- SiF4 in I-43m: r2SCAN meta-GGA crystallographic density Dx 2.24 g/cc, cohesive energy of the solid 5.02 eV atom⁻¹ [expt.: density 2.18 g/cm³]
- rock-salt PrN in Fm-3m, #225: r2SCAN meta-GGA crystallographic density Dx 7.25 g/cc, energy relative to the most stable decomposition products -238 meV/atom [expt.: density 7.49 g/cm³ (cubic, theoretical (fully dense) density)]
- AgK3S2 in Ibam, #72: r2SCAN meta-GGA crystallographic density Dx 2.53 g/cc, cohesive energy of the solid 2.91 eV atom⁻¹
- CuRh2Ca2Si3 in Amm2, #38: r2SCAN meta-GGA crystallographic density Dx 5.12 g/cc, energy relative to the most stable decomposition products -8 meV/atom, cohesive energy of the solid 4.94 eV atom⁻¹, density of states at the Fermi energy 0.32 per eV per atom
- NiRb2F5 in P4/mmm, #123: r2SCAN+U crystallographic density Dx 3.75 g/cc, energy relative to the most stable decomposition products -9 meV/atom
- Lu2Ag2In in P4/mbm: r2SCAN meta-GGA crystallographic density Dx 10.06 g/cc, energy relative to the most stable decomposition products 15 meV/atom, cohesive energy of the solid 3.74 eV atom⁻¹, density of states at the Fermi energy 0.62 per eV per atom
- FeN2 in Pnnm, #58: DFT (PBE) crystallographic density Dx 6.07 g/cc, energy relative to the most stable decomposition products 283 meV/atom, cohesive energy of the solid 4.96 eV atom⁻¹, density of states at the Fermi energy 0.63 per eV per atom
- ZnLu2S4 in Fd-3m, #227: r2SCAN+rVV10 crystallographic density Dx 5.83 g/cc, energy relative to the most stable decomposition products 22 meV/atom, cohesive energy of the solid 5.23 eV atom⁻¹